We ran PBE0-D3(BJ)//ωB97X-D3(BJ) on F⁺ fragment ion production via e⁻ + RuF6 → RuF5 + F⁺ + 2e⁻ in the gas phase (remark: not checked against measurements) and found that its thermochemical threshold energy at 0 K is 19.13 eV.
When the gas-phase dissociative ionization e⁻ + ZnH(tBu) → ZnH + tBu⁺ + 2 e⁻ is calculated with r²SCAN-D4//ωB97X-D3(BJ) (remark: not checked against measurements), the thermochemical threshold energy at 0 K is 9.03 eV.